{"compound": "Ag1 S6 Ti3", "space_group": "P-31c", "system": "neutral silver-on-titanium antisite (Ag_Ti) (site 1 of 2), 40-atom cell", "method": "LDA", "N(E) within ~0.4 eV of EF [states/eV per atom]": 0.452}
{"compound": "(1 1 0)-oriented ordered Hf0.5Zr0.5Ag surface", "space_group": "P4mm", "system": "7.3 Å film", "method": "r²SCAN+SOC", "WF [eV]": 4.18}
{"compound": "MgLa2Ge2", "space_group": "P4/mbm", "system": "neutral La interstitial, 30-atom cell, from the pure elements", "method": "r²SCAN", "formation enthalpy [eV]": 2.86}
{"compound": "P4 Pd4 Zr3", "space_group": "Immm", "system": "neutral native phosphorus interstitial (P_i), 33-atom cell, from the pure elements", "method": "OFR2", "remark": "doubtful: it includes the strain energy of another functional's geometry", "formation enthalpy [eV]": 1.10}
{"compound": "(1 0 0)-oriented Al5 As1 N1 P3 surface", "space_group": "Imm2", "system": "7.5 Å film", "method": "HSE12s", "CBM depth below vacuum [eV]": 4.01}
{"compound": "B8 AlP", "system": "substitutional molybdenum impurity at the aluminum site (Mo_Al), 1 in 24", "method": "r²SCAN", "N(E) within ~0.4 eV of EF [states/eV per atom]": 0.140, "near-EF spin polarization [%]": 19.23, "total magnetic moment per cell [μB]": 2.65, "largest atomic spin magnetic moment [μB]": 1.742}
{"compound": "O4 Sn3", "space_group": "P21/c", "system": "substitutional iridium impurity at the tin site (Ir_Sn) (6-fold site), 1 in 12", "method": "optB88-vdW", "remark": "doubtful: it includes the strain energy of another functional's geometry", "substitution energy [eV]": 2.68}
{"compound": "Se2 Zr1", "space_group": "R-3m", "system": "nanosheet, 3 layers", "method": "rVV10", "cleavage energy [J m⁻²]": 0.37}
{"compound": "Cu1 Ru2 Ti3", "space_group": "P4/mmm", "system": "neutral titanium-on-ruthenium antisite (Ti_Ru), 24-atom cell", "method": "GGA-PBEsol", "N(E) within ~0.4 eV of EF [states/eV per atom]": 0.897}
{"compound": "(0 0 1)-oriented Eu1 Ge1 Pt1 surface", "space_group": "P213", "system": "9.7 Å film", "method": "HSE", "remark": "doubtful: it includes the strain energy of another functional's geometry", "surface energy per unit area [J m⁻²]": 1.13}
{"compound": "In1 Sb1 Se3", "system": "nanosheet", "method": "LDA", "remark": "doubtful", "CBM depth below vacuum [eV]": 4.81}
{"compound": "C3 Si7", "space_group": "Cm", "system": "substitutional aluminum impurity at the silicon site (Al_Si) (site 4 of 7), 1 in 21", "method": "HSE", "N(E) within ~0.4 eV of EF [states/eV per atom]": 0.043}
{"compound": "rock-salt ErS", "system": "substitutional lanthanum impurity at the erbium site (La_Er), 1 in 16", "method": "GGA-PBEsol", "remark": "not the ground state; doubtful", "N(E) within ~0.4 eV of EF [states/eV per atom]": 2.607, "total magnetic moment per cell [μB]": 34.25}
{"compound": "Co7 Ge6 Ti4", "space_group": "Im-3m", "system": "substitutional hafnium impurity at the titanium site (Hf_Ti), 1 in 8", "method": "r²SCAN", "remark": "doubtful: it includes the strain energy of another functional's geometry", "substitution energy [eV]": -0.31}
{"compound": "MnSe2O5", "space_group": "C2/c", "system": "(001) surface, 12.7 Å film", "method": "r²SCAN", "surface energy per unit area [J m⁻²]": 0.24}
{"compound": "Ga1 Pd4 Sn3 Y2", "space_group": "C222", "system": "substitutional platinum impurity at the palladium site (Pt_Pd) (site 2 of 3), 1 in 12", "method": "SevenNet-0 (machine-learned potential)", "substitution energy [eV]": -0.10}
{"compound": "Ag3 Au13", "space_group": "Amm2", "system": "neutral gold vacancy defect (Vac_Au) (site 1 of 7), 32-atom cell, Au-rich", "method": "MS0", "remark": "doubtful: it includes the strain energy of another functional's geometry", "formation enthalpy [eV]": 0.76}
{"compound": "Cl2 Pd1 Se6", "space_group": "P21/c", "system": "substitutional phosphorus impurity at the selenium site (P_Se) (site 1 of 3), 1 in 24", "method": "LDA", "total magnetic moment per cell [μB]": 1, "largest atomic spin magnetic moment [μB]": 0.544}
{"compound": "Cs1 H2 O2 P1", "space_group": "Pnma", "system": "substitutional antimony impurity at the phosphorus site (Sb_P), 1 in 8", "method": "DD-r²SCANH", "theoretical widest band gap in the vicinity of the Fermi level [eV]": 8.861, "theoretical highest occupied to lowest unoccupied eigenvalue gap [eV]": 8.861}
{"compound": "TiW2Al5", "space_group": "P4/mmm", "system": "neutral Al-on-Ti antisite, 32-atom cell, from the pure elements", "method": "HSE", "remark": "doubtful: it includes the strain energy of another functional's geometry", "formation enthalpy [eV]": 0.25}
{"compound": "Ag1 O3 Te1", "space_group": "C2/m", "method": "rev-vdW-DF2", "N(E) within ~0.4 eV of EF [states/eV per atom]": 0.419}
{"compound": "Cu3 O6 Ru1", "space_group": "R-3", "system": "substitutional iridium impurity at the ruthenium site (Ir_Ru) (site 1 of 2), 1 in 4", "method": "r²SCAN", "remark": "doubtful: the average over energy may be far from the value at the Fermi level itself, and can even change the other way", "N(E) within ~0.4 eV of EF [states/eV per atom]": 0.382}
{"compound": "Mg1 O4 Sn3", "system": "nanosheet", "method": "HISS", "CBM depth below vacuum [eV]": 2.42}
{"compound": "(1 0 0)-oriented Ca1 Hg1 P2 Sr1 surface", "space_group": "Cmc21", "system": "8.5 Å film", "method": "HSE", "theoretical smallest valence-to-conduction band gap at the same k-point [eV]": 1.274}